{"compound": "CoSr2BaSi2O8", "space_group": "P-3m1, #164", "method": "r²SCAN+rVV10", "hole effective mass m_h* harmonically averaged over directions [m_e]": 4.096, "maximum local spin moment [μ_B]": 2.668}
{"compound": "CaSr3SO3", "space_group": "Amm2, #38", "method": "HSE06", "hole effective mass m_h* harmonically averaged over directions [m_e]": 0.721}
{"compound": "SrHgAsH", "space_group": "P3m1", "method": "PBEsol", "hole effective mass m_h* harmonically averaged over directions [m_e]": 0.364, "VRH shear modulus G [GPa]": 29.04, "modulus of elasticity (Hill average) [GPa]": 72.87, "second-order elastic constant C11 [GPa]": 115.5, "second-order elastic constant C12 [GPa]": 41.66}
{"compound": "BaPdTe", "space_group": "F-43m", "method": "PBEsol", "hole effective mass m_h* harmonically averaged over directions [m_e]": 0.184}
{"compound": "AgYBaS2Se", "space_group": "Cmcm, #63", "method": "r2SCAN", "hole effective mass m_h* harmonically averaged over directions [m_e]": 0.592}
{"compound": "ScSrBaSbO6", "space_group": "Cm, #8", "method": "r2SCAN", "remark": "doubtful", "hole effective mass m_h* harmonically averaged over directions [m_e]": 1.306}
{"compound": "AlIrRuTi", "space_group": "F-43m, #216", "method": "r²SCAN+rVV10", "hole effective mass m_h* harmonically averaged over directions [m_e]": 0.189}
{"compound": "Ba5Sb2OSe", "space_group": "P4/mmm, #123", "method": "AM05", "hole effective mass m_h* harmonically averaged over directions [m_e]": 0.220, "VRH shear modulus G [GPa]": 21.59, "modulus of elasticity (Hill average) [GPa]": 54.14, "second-order elastic constant C11 [GPa]": 72.33, "second-order elastic constant C12 [GPa]": 19.61}